Within r2SCAN, BaCoSi2 in #166 is found to have an absolute value of the nuclear quadrupole coupling constant of cobalt of 44.8 MHz, a highest nuclear quadrupole resonance frequency of cobalt of 9.59 MHz, a main component Vzz of the EFG tensor at Si of 2.60 ×10²¹ V/m² and a (Vxx − Vyy)/Vzz at the Si site of 0.00.
Ag4ZnGa in #62 was studied in r2SCAN, where its absolute value of the nuclear quadrupole coupling constant of gallium equals 20.2 MHz and its highest nuclear quadrupole resonance frequency of gallium equals 10.4 MHz.
TiMnAs in #189 was studied in r2SCAN, where its absolute value of the nuclear quadrupole coupling constant of manganese equals 5.57 MHz and its highest nuclear quadrupole resonance frequency of manganese equals 1.67 MHz.
Within r2SCAN, Ti2Pt3Zn2 in #166 is found to have an absolute value of the nuclear quadrupole coupling constant of zinc of 16.9 MHz and a highest nuclear quadrupole resonance frequency of zinc of 5.06 MHz.